Computed values

- sodium plumbite (Na2PbO2) in #63: HSEsol computed least direct gap 2.58 eV, computed band gap with spin-orbit coupling 2.25 eV, density 5.87 g/cm³, energy above competing phases 84 meV/atom